First-principles data

Task: estimate the r²SCAN result for Pd3Cu4Au4 (space group Immm).
Answer: volume 15 Å³ per atom

Q: What does r²SCAN shifted to the HSE06 gap give for SrBiO2I (space group Cmcm)?
A: The energy at which direct absorption first reaches 1 per micrometre is 4.34 eV, the theoretical E_onset − Eg is 0.48 eV, the energy at which direct absorption first reaches 10 per micrometre is 4.84 eV, the α_direct at λ = 589 nm is 0.00 per μm and the ideal solar cell efficiency for a 0.5 μm thick absorber with direct absorption only is 0.0 %.

Task: estimate the r²SCAN result for HfTi2Ni2Pd2As4 (space group Pm).
Answer: shortest Ni–As bond length 2.35 Å, shortest Pd–As bond length 2.42 Å, shortest Ti–As bond length 2.50 Å and shortest Hf–As bond length 2.70 Å

Task: estimate the r²SCAN result for RbSrRuO3 (space group C2/m).
Answer: electron effective mass 1.20 m_e

Task: estimate the r²SCAN result for LaIrO4 (space group P21/c).
Answer: d(log moment)/d(log volume) 0.20 and K 141 GPa

Q: What does r²SCAN+rVV10 give for Y3ScTe4 (space group Cmmm)?
A: The interband contribution to ε2 at 3 eV is 2.6 and the interband contribution to ε2 at 5 eV is 9.0.

Task: estimate the r²SCAN+rVV10 result for Cr2VTe6 (space group C2/m).
Answer: plasma energy 2.51 eV, root-mean-square Fermi velocity 4.20 ×10⁵ m/s, figure of merit ρ0λ 36.5 ×10⁻¹⁶ Ω m², min. plasma freq. 1.61 eV, maximum Drude plasma frequency 3.20 eV and resistivity × MFP along the best axis 20.3 ×10⁻¹⁶ Ω m²

Task: estimate the r²SCAN result for CrFeAlB2 (space group Amm2).
Answer: optical absorption per unit volume of a small spherical particle in water between 400 and 700 nm 12 μm²/μm³ and optical absorption per unit volume of a small spherical particle in water between 700 and 1350 nm 3.6 μm²/μm³

Task: estimate the r²SCAN result for RhPdCu6 (space group P4/mmm).
Answer: orbital-resolved DOS at EF for Rh 4d (eV⁻¹ per Rh atom) 1.46, orbital-resolved DOS at EF for Pd 4d (eV⁻¹ per Pd atom) 0.32 and orbital-resolved DOS at EF for Cu 3d (eV⁻¹ per Cu atom) 0.27

Q: What does r²SCAN give for B2 HfPt (space group Pm-3m)?
A: The theoretical band gap with SOC is 0.00 eV.

Q: What does r²SCAN+rVV10 shifted to the HSE06 gap give for MgAu2F8 (space group C2/m)?
A: The long-wavelength refractive index is 1.68, the high-frequency dielectric constant is 2.82, the index of refraction n for 589 nm light is 1.71, the long-wavelength Δn is 0.265, the birefringence at 589 nm is 0.289 and the Abbe value is 34.

Task: estimate the r²SCAN+U+rVV10 result for Rb3Mn2SnCl9 (space group P-3m1).
Answer: hull distance 29 meV per atom, crystallographic density Dx 3.19 g/cc and formation energy per atom including spin-orbit coupling -1.799 eV per atom